Computed values

r2SCAN predicts that a Zn atom (bonded to 4 O; 3.71 Å from the defect) at an O vacancy (charge +2; the missing O was bonded to 2 In and 2 Zn; nearest metals In at 2.2 Å, Zn at 2.2 Å, In at 2.4 Å, Zn at 2.5 Å and Zn at 3.2 Å) in amorphous In-Zn mixed oxide with a molar In-to-Zn ratio of 1:5 (remark: such values missed their lab check; a learned potential made the glass; the structure isn't a minimum in HSE06) has a quadrupole coupling C_Q of ⁶⁷Zn of 23.7 MHz and a field-gradient asymmetry η of 0.76.
r2SCAN gives a Zn atom (bonded to 5 O; to 4 O without the defect; 2.77 Å from the defect) at interstitial H (charge -1; as a hydroxyl; nearest metals Zn at 2.4 Å, Zn at 2.5 Å, Zn at 2.6 Å, Zn at 2.8 Å and In at 3.3 Å) in amorphous In-Zn mixed oxide with a molar In-to-Zn ratio of 1:1 (remark: such values missed their lab check; a learned potential made the glass; it may ionize in a larger cell; metals trap two of the electrons, and in HSE06 such forms are almost never as stable as charge +1) a quadrupole coupling C_Q of ⁶⁷Zn of -23.3 MHz and a field-gradient asymmetry η of 0.80.
LAK on r²SCAN geometries predicts that a Zn atom (bonded to 4 O; 3.87 Å from the defect) at an O vacancy (charge +2; the missing O was bonded to 1 Ga and 3 Zn; nearest metals Zn at 2.1 Å, Zn at 2.3 Å, Zn at 2.5 Å, Ga at 3.1 Å and Zn at 3.3 Å) in amorphous Ga-Zn mixed oxide with a molar Ga-to-Zn ratio of 1:2 (remark: such values missed their lab check; a learned potential made the glass; includes a lasting rearrangement of the glass) has a quadrupole coupling C_Q of ⁶⁷Zn of 23.6 MHz.
r²SCAN with semicore states gives a Zn atom (bonded to 4 O at 1.91 to 2.09 Å) in amorphous Ga-Zn mixed oxide with a molar Ga-to-Zn ratio of 1:5 (undefected host, quenched structure no. 4) (remark: such values missed their lab check; a learned potential made the glass) a quadrupole coupling C_Q of ⁶⁷Zn of 27.6 MHz.
r2SCAN predicts that a Zn atom (neighbours O at 1.87, 1.92, 1.97 and 2.30 Å; nearest metal Ga at 2.87 Å; 2.61 Å from the defect) at an O vacancy (charge +2; the missing O was bonded to 2 Ga and 1 Zn; nearest metals Ga at 1.9 Å, Zn at 2.6 Å, Ga at 2.6 Å, Ga at 3.3 Å and Zn at 3.4 Å) in amorphous phase of In-Ga-Zn-O with 1:3:2 cation stoichiometry (remark: such values missed their lab check; a learned potential made the glass) has a quadrupole coupling C_Q of ⁶⁷Zn of 33.3 MHz and a field-gradient asymmetry η of 0.60.
r²SCAN with semicore states predicts that a Zn atom (bonded to 4 O at 1.95 to 2.00 Å) in amorphous In-Zn mixed oxide with a molar In-to-Zn ratio of 1:2 (undefected host, quenched structure no. 3) (remark: such values missed their lab check; a learned potential made the glass) has a quadrupole coupling C_Q of ⁶⁷Zn of -20.0 MHz.
LAK on r²SCAN geometries gives a Zn atom (bonded to 3 O and 1 H; to 4 O without the defect; 1.74 Å from the defect) at an O vacancy holding one H (charge -1; as H on metal; the missing O was bonded to 1 In and 3 Zn; nearest metals Zn at 1.7 Å, Zn at 1.9 Å, Zn at 2.0 Å, In at 2.4 Å and Zn at 3.6 Å) in amorphous In-Ga-Zn oxide (In:Ga:Zn = 1:1:4) (remark: such values missed their lab check; a learned potential made the glass; it may ionize in a larger cell; metals trap two of the electrons, and in HSE06 such forms are almost never as stable as charge +1; includes a lasting rearrangement of the glass) a quadrupole coupling C_Q of ⁶⁷Zn of -24.5 MHz.
HSE06 on r²SCAN geometries predicts that a Zn atom (bonded to 4 O; 3.73 Å from the defect) (the lower in coupling of 2 such) at an O vacancy (charge 0; the missing O was bonded to 1 In, 1 Ga and 2 Zn; nearest metals Zn at 1.6 Å, Zn at 1.7 Å, In at 2.2 Å, Ga at 2.4 Å and Zn at 2.8 Å) in amorphous phase of In-Ga-Zn-O with 1:3:6 cation stoichiometry (remark: such values missed their lab check; a learned potential made the glass) has a quadrupole coupling C_Q of ⁶⁷Zn of 20.4 MHz.